First-principles data

formula & system & theory & remark & EB − ⟨EB⟩ for O 1s (average taken inside the amorphous InGaZnO4) [eV] \\
\hline
amorphous HfO2 on amorphous InGaZnO4 & O atom (bonded to 1 In at 2.14 Å and 3 Hf at 2.21 to 2.40 Å; 1.5 Å into the amorphous HfO2 from the interface) in a stack & r²SCAN ΔSCF on HSE06 geometries & atoms' shifts narrowly missed their lab check; one small model of the interface; the band offset between the layers probably has the wrong sign & -0.04 \\